Within GGA-PBEsol, β-scandium is found to have a mean density of states in a window of roughly ±0.2 eV centred on EF of 2.513 states/eV per atom and an average Fermi velocity of 2.328 10⁵ m/s.
HfZr3O8 [P2] was studied in MACE-MPA-0 (machine-learned potential) (remark: without LO-TO splitting), where its highest Γ-point phonon frequency equals 715 cm^-1.
Within rev-vdW-DF2, monoclinic PtHfS4 [P2/m] (-1.6% axial strain in the [001] direction) is found to have a hole effective mass (harmonic mean over directions) of 0.542 mₑ.
Bi2O2Se [I4/mmm] was studied in GW (G₀W₀@PBE), where its theoretical smallest direct gap equals 2.071 eV.